Computed values

[DFT (PBEsol)] cubic Ge2ZrTiO6 [Fm-3m, no. 225] (remark: without LO-TO splitting): highest optical phonon frequency at Γ = 888 1/cm
[PET-MAD-S 1.6 (machine-learned potential)] cubic Cs2TlLaCl6 [Fm-3m, no. 225] (remark: without LO-TO splitting): highest optical phonon frequency at Γ = 272 1/cm